Computed values

SiHCl3* → SiHCl2* + Cl* step on Co/Si-terminated CoSi(100) carrying 1.3 preadsorbed N,N'-diisopropylacetamidinate (iPr-amd) ligands per nm², 1.56 nm² cell, iPr-amd: N,N'-diisopropylacetamidinate by rev-vdW-DF2 (remark: this method missed its lab check on clean surfaces' barriers; the saddle is mainly another motion than the bond's breaking) => forward barrier E_a,fwd, referenced to the adsorbed reactant 0.13 eV, reverse barrier height, E_b,rev, from products at infinite separation on the surface 1.88 eV
SiC in F-43m, in shear on (110) along [001], other stresses relaxed by r2SCAN meta-GGA => initial shear modulus 263 GPa